Calculated properties

When Mo2TiC2 (Cmcm, orthorhombic) is calculated with linear response in r²SCAN, the electron-phonon coupling λ is 1.27.

We ran linear response in r²SCAN on Zn2Nb4Zr3 (I4/mmm, tetragonal) (spin-orbit: if heavy) and found that its electron-phonon coupling λ is 0.92.